{"formula": "AuCu3-type YTl3", "sg": "Pm-3m", "xc": "r2SCAN meta-GGA", "theoretical Eg [eV]": 0.00, "lab value": "band gap = 0 eV (L1_2, a metal, no gap)"}
{"formula": "Ti5NbC3", "sg": "C2/m", "xc": "DFT (PBEsol)", "density [g/cm3]": 5.18, "ΔE vs. competing phases [meV/atom]": 42, "total density of states (TDOS) at EF [per eV per atom]": 0.67}
{"formula": "PtS", "sg": "R-3m", "case": "spin-orbit: if heavy", "xc": "Ziman's formula (on r2SCAN's electron-phonon coupling, with PBEsol's spin-orbit correction)", "r2SCAN phonon-limited temperature coefficient of resistivity α at room temperature with any correction for spin-orbit coupling [% per K]": 0.372}
{"formula": "LaRhAl6", "sg": "P4/mmm", "xc": "r2SCAN+rVV10", "average volume per atom [A^3/atom]": 19.1}
{"formula": "AlGeTe3", "sg": "R-3", "xc": "HSE06 hybrid DFT", "theoretical minimum direct energy gap [eV]": 1.79}
{"formula": "Li2MgSiS4", "sg": "Pmn21", "xc": "phonons at Γ and the response to a field (r2SCAN+rVV10)", "low-frequency dielectric constant used as input to AMSET": 6.3, "effective polar optical phonon energy [meV]": 54}
{"formula": "Hf2ZrGe2", "sg": "P4/mbm", "case": "(211) surface", "xc": "r2SCAN meta-GGA", "E_vac − EF [eV]": 3.81}
{"formula": "AlVO4 (aluminum vanadate)", "sg": "P-1", "case": "temperature: 300", "xc": "HSE06 hybrid DFT", "κL along the highest-κL direction (BTE, HSE06, 300 K) [W/mK]": 9.66, "mean phonon thermal conductivity κph at room temperature for isotopically pure material (Boltzmann transport, HSE06) [W/mK]": 8.45, "relative weight of the four-phonon channel in the scattering of phonons that carry heat, from HSE06-based Boltzmann transport at room temperature [%]": 6.0, "phonon mean free path at which the normalized cumulative κL reaches 0.5 (BTE with HSE06, T = 300 K) [nm]": 74.4, "lattice thermal conductivity along the a axis at room temperature from the Boltzmann transport equation with HSE06 [W/mK]": 9.25, "phononic thermal conductivity κph parallel to the crystallographic b axis at room temperature from the BTE at the HSE06 level [W/mK]": 8.52}
{"formula": "La4IrO7", "sg": "C2/m", "case": "(20-3) surface", "xc": "r2SCAN meta-GGA", "E_vac − EF [eV]": 3.57}
{"formula": "Sc4SiN3", "sg": "P63/mmc", "xc": "r2SCAN meta-GGA", "bulk modulus B [GPa]": 165}
{"formula": "YInSe3", "sg": "Cmc21", "case": "elements: metals", "xc": "HSE06+D3", "ΔE for the lowest-energy site swap of two unlike atoms [eV]": 1.05}
{"formula": "1:2 ordered perovskite barium calcium niobate", "case": "gap: HSE06, wavelength: 589, thickness: 500", "xc": "r2SCAN with independent particles and HSE06's gap, at long wavelengths", "long-wavelength refractive index (IPA)": 2.07, "static birefringence Δn (IPA)": 0.027}